Computed values

| compound | symmetry | method | result |
|---|---|---|---|
| Ti3Pd2PtIn3 | P-62m | HSE06 | mean density of states in a window of roughly ±0.2 eV centred on EF 0.266 states/eV per atom; spin polarisation near the Fermi level 8.62 %; maximum site-projected spin moment 0.726 Bohr magnetons |
| Bi2S2Te | I4/mmm, No. 139 | SCAN+rVV10 | spectral reflectance at 589 nm 57.29 %; index of refraction at 589 nm 4.992; optical constant k at λ = 589 nm 3.293; index of refraction at 193 nm 1.166; optical constant k at λ = 193 nm 1.752 |